Simulation summary

compound; case; method; remark; result
zincblende zinc telluride; Ta_Zn defect; DD-RSH-CAM; "spin-orbit coupling matters here, and is left out; less sure for a partly filled d or f shell; a charge may not be stable"; "(−/2−) double acceptor level above the valence band 2.77 eV; (−/2−) double acceptor level below the conduction band 0.04 eV"
alpha-alumina; Be_Al defect, most stable configuration of each charge state; HSE06; not checked against measurements; "(0/−) acceptor level above the valence band 1.18 eV; dε(0/-1)/dP, referenced to the VBM -4 meV/GPa; pressure coefficient of EC − ε(0/-1) 56 meV/GPa"
substitutional C at the S site in a freestanding 2H-WS2 monolayer under a tensile biaxial strain of 4%; -; r2SCAN+rVV10 + SOC; such values missed their lab check; "(0/−) acceptor level above the valence band 1.00 eV; (0/−) acceptor level below the conduction band -0.01 eV; (0/-1) transition level referenced to vacuum -4.67 eV"
4H-silicon carbide; La_Si defect, at the 2a Wyckoff position with 4 C nearest neighbours, average distance 1.88 Å; r2SCAN with HSE06 band edges; "less sure for a partly filled d or f shell; the host's gap may be too narrow; this method missed its lab check"; "(2+/+) double donor level above the valence band 0.33 eV; (2+/+) double donor level below the conduction band 2.81 eV; (+/0) donor level above the valence band 0.76 eV; (+/0) donor level below the conduction band 2.38 eV; (0/−) acceptor level above the valence band 1.30 eV; (0/−) acceptor level below the conduction band 1.84 eV"